{"formula": "tetragonal YPd5Al4", "sg": "P4/mmm", "xc": "PBEsol", "mean atomic volume [Å^3/atom]": 15}
{"formula": "tetragonal MnFeAl", "sg": "I4mm", "xc": "SevenNet-l3i5 (machine-learned potential)", "remark": "doubtful: it relaxed to a cell whose proportions differ from the given one's by over 8%", "shear modulus (VRH average) [GPa]": 67.89, "Hill-averaged Young's modulus [GPa]": 170.7, "single-crystal elastic constant C11 [GPa]": 178.5, "single-crystal elastic constant C12 [GPa]": 73.18, "single-crystal elastic constant C13 [GPa]": 100.8, "single-crystal elastic constant C33 [GPa]": 146.5}
{"formula": "tetragonal Ti4O5", "sg": "I4/m", "case": "+1% uniaxial strain along [001]", "xc": "HSE06", "mean density of states in a window of roughly ±0.2 eV centred on EF [states/eV per atom]": 0.265, "E_strained − E_unstrained [meV per atom]": 1.383, "tension-positive uniaxial stress [GPa]": 4.429}
{"formula": "thortveitite-type Mg2As2O7", "case": "+1% uniaxial strain along [010]", "xc": "HSE06", "average electron effective mass [m_e]": 0.41}
{"formula": "C2P2O6Te2", "sg": "C2/c", "case": "at 6 GPa", "xc": "HSE06+D3(BJ)", "mean atomic volume [Å^3/atom]": 11}
{"formula": "AgAs2BiSe6", "case": "sheet, on the lattice of AgP2BiSe6", "xc": "revTPSS", "remark": "doubtful", "VBM depth below vacuum [eV]": 5.7}
{"formula": "PbZrP2O8", "sg": "C2/m", "xc": "HSE06", "mean atomic volume [Å^3/atom]": 14}
{"formula": "trigonal Ta2WVSe8", "sg": "P3m1", "xc": "r2SCAN+rVV10", "ρ [g/cc]": 7.873, "mean nearest-neighbour (NN) spacing [Å]": 2.557, "a-axis length [Å]": 3.393, "lattice constant c [Å]": 25.98, "mean Se-site bond distance (CN = 3) [Å]": 2.557}
{"formula": "tetragonal PbTa7O9", "sg": "P4/mmm", "xc": "LDA", "remark": "doubtful: it includes the strain energy of another functional's geometry", "formation energy [eV atom⁻¹]": -2.4}
{"formula": "Lu3O4I", "sg": "P4/mmm", "xc": "PBEsol", "remark": "doubtful", "direction-averaged optical dielectric constant": 5.188, "isotropically averaged refractive index n(λ → ∞)": 2.278}
{"formula": "tetragonal Mo3Ga2", "sg": "P4/mbm", "xc": "LAK", "mean atomic volume [Å^3/atom]": 16}
{"formula": "tetragonal BaYAlO4", "sg": "I4mm", "xc": "HSE06", "mean atomic volume [Å^3/atom]": 13}
{"formula": "trigonal BaMnZnF6", "sg": "P312", "xc": "PBEsol", "mean atomic volume [Å^3/atom]": 16}
{"formula": "tetragonal Ti8AgPdZn2", "sg": "I4/mmm", "xc": "HISS", "mean density of states in a window of roughly ±0.4 eV centred on EF [states/eV per atom]": 0.385}
{"formula": "rhombohedral Tl4MnSnF12", "sg": "R-3m", "case": "-0.5% biaxial strain in the (0001) plane", "xc": "r2SCAN", "a-axis length [Å]": 6.020, "lattice constant c [Å]": 29.77, "ρ [g/cc]": 6.501, "mean nearest-neighbour (NN) spacing [Å]": 2.143, "minimum first-shell distance around Tl [Å]": 2.989, "longest Tl bond length in the first coordination shell [Å]": 3.097}
{"formula": "trigonal Ca2TeF2", "sg": "P-3m1", "xc": "PBEsol", "mean atomic volume [Å^3/atom]": 20}